Calculated properties

Q: What does WC give for the (101) surface of ThCr2Si2-type BaRh2As2 (space group I4/mmm) (3.8 Å film) (remark: doubtful: it includes the strain energy of another functional's geometry)?
A: The surface energy γ is 1.2 J m⁻².

Task: estimate the PBEsol+SOC result for the (001) face of plutonium antimonide (space group Fm-3m) (15.3 Å film).
Answer: surface energy γ 0.8 J m⁻²

Task: estimate the DFT (r2SCAN) result for the (100) face of Pt8Sb (space group I4/mmm) (8.4 Å film).
Answer: surface energy γ 1.9 J m⁻²

Task: estimate the DFT-PBEsol result for the (11-20) surface of B5SbAs4 (space group R3m) (5.2 Å film).
Answer: surface energy γ 1.5 J m⁻²